Computed values

atomic Cl adsorbed on Si(111), with one CH3 on each top Si atom, coverage of 0.87 nm⁻²
functional: r²SCAN+rVV10 in VASP
remark: not checked against measurements; the gap nearly closes, so it's sensitive to the cell and method
adsorption energy (negative if bound): -1.04 eV
adsorption energy referenced to half a gas-phase Cl₂ molecule: 0.25 eV

MoOI₄ surface species on tetragonal MoSi₂(110) with Mo and Si in the outermost layer
functional: rev-vdW-DF2
remark: this method missed its lab check
adsorption energy E_ads (negative = bound): -6.52 eV
formation energy w.r.t. Mo(s) + HI(g) + H₂O(g) + H₂(g): -7.49 eV

La(iPrCp)3 adsorbed on α-cristobalite SiO2(101) with 4.9 single silanols per nm², molecular adsorption, coverage 0.61 nm⁻²
functional: rev-vdW-DF2//r²SCAN+rVV10
remark: the same calculation in r2SCAN+rVV10 missed its lab check
adsorption energy (negative if bound): -1.34 eV

GaMe2(OiPr) adsorbed on hydroxylated α-Al2O3(0001), with 15.3 bridging OH per nm², molecular adsorption, coverage 0.73 nm⁻²
functional: HSE06-D3//r²SCAN+rVV10
remark: not checked against measurements; counts from the monomer, though the vapour can be largely dimers
adsorption energy (negative if bound): -1.91 eV

AlH3(N(CH3)3) adsorbed on Mo(110) precovered with 10.7 F per nm², 1.12 nm² cell
functional: r²SCAN+rVV10//rev-vdW-DF2
remark: the same calculation in rev-vdW-DF2 missed its lab check on clean surfaces; the layer rearranges into a higher form than its reference, and a lower one may exist; an adsorbed state may be short-lived; it may split as it lands; the layer has a lower arrangement that the search missed
adsorption energy E_ads (negative = bound): -3.54 eV
E_ads − E_ads(clean surface), positive if weaker: 0.41 eV

Sn(NMe2)4 adsorbed on hydroxylated anatase TiO2(001), with 4.7 terminal OH per nm², molecular adsorption, coverage 0.78 nm⁻²
functional: HSE06-D3//r²SCAN+rVV10
remark: not checked against measurements; the real surface's reconstruction is left out
adsorption energy (negative if bound): -1.70 eV

CpH adsorbed on bare Ru(0001), molecular adsorption, coverage 0.99 nm⁻²
functional: rev-vdW-DF2
remark: the same calculation in r2SCAN+rVV10 missed its lab check
adsorption energy (negative if bound): -2.37 eV

C2H6 adsorbed on amorphous Si3N4 with 4.3 NH2 and 4.3 NH per nm², coverage 0.86 per nm², intact
functional: r²SCAN+rVV10
remark: not checked against measurements; one small patch, and a learned potential made the glass; the surface is metastable, as it has a lower form
adsorption energy (negative if bound): -0.31 eV

AlMe2Cl adsorbed on hydroxylated monoclinic HfO2(001), with 7.6 bridging OH per nm², molecular adsorption, coverage 0.95 nm⁻²
functional: HSE06-D3//r²SCAN+rVV10
remark: not checked against measurements; counts from the monomer, though the vapour can be largely dimers
adsorption energy (negative if bound): -2.40 eV

N₂H₄ on (111)-oriented iridium with a preadsorbed MeCp density of 1.9 × 10¹⁴ cm⁻², simulation cell of 1.61 nm² in the surface plane
functional: r²SCAN+rVV10//rev-vdW-DF2
remark: the same calculation in rev-vdW-DF2 missed its lab check on clean surfaces
adsorption energy E_ads (negative = bound): -1.45 eV

H₂S on O-terminated TiN(111), with a full O layer occupying the next N layer's sites, molecular adsorption, coverage 1.08 nm⁻²
functional: r²SCAN+rVV10
remark: not checked against measurements; an idealized termination
adsorption energy (negative if bound): -0.18 eV

SiCl₄ on the pristine TiO₂-terminated (001) surface of tetragonal SrTiO₃, molecular adsorption, coverage 0.83 nm⁻²
functional: HSE06-D3//r²SCAN+rVV10
remark: not checked against measurements; the real surface's reconstruction is left out; at best metastable, as a reacted form is lower in r2SCAN+rVV10
adsorption energy (negative if bound): -2.57 eV